Calculated properties

ferroelectric orthorhombic hafnium oxide, carbon-hydrogen pair (C_O–Hᵢ), charge +3, at a 3-fold site of O, C1 symmetry | PBEsol at r2SCAN's lattice | H–C bond length at the defect: 1.113 Å